1. Y3In3TiS8 in R-3m, p-type conduction: HSE06 with spin–orbit coupling Seebeck coefficient at room temperature and a carrier concentration of 1e+18 cm⁻³ 343 μV K⁻¹, Seebeck coefficient at room temperature and a carrier concentration of 1e+19 cm⁻³ 161 μV K⁻¹, Seebeck coefficient at room temperature and a carrier concentration of 1e+20 cm⁻³ 48 μV K⁻¹